Calculated properties

Within rev-vdW-DF2, the band of the O-H stretch of weakly hydrogen-bonded OH bonded to Si (the higher in wavenumber of 2 such; 2 modes per cell) at the reacting site before the step O-H* + SiMe3(NMe2) → O-SiMe3* + HNMe2 on OH-terminated α-cristobalite SiO2(101) with 4.9 single Si-OH groups per nm² (in-plane cell area of 1.6 nm²) is found to have an average length of the stretching bonds of 0.976 Å.